DFT results

A two-dimensional structure of Ta₄WSe₁₀ (space group Cm, No. 8) (2L) was studied in r2SCAN+SOC, where its density of states within about 0.2 eV of the Fermi energy equals 0.402 states/eV per atom.
A thin film exposing the (010) face of ScTiGe₄ (around 9 Å in thickness, indices relative to the ordered structure's axes, outermost Sc exchanged for Lu) was studied in PBEsol, where its density of states within about 0.2 eV of the Fermi energy equals 0.621 states/eV per atom.